Calculated properties

Y5Ag2In (I4/mcm), Hg substituting for In, 1 in 4 | DFT (LDA) | electronic DOS in a window of about ±0.4 eV centered on the Fermi energy 1.302 states/eV per atom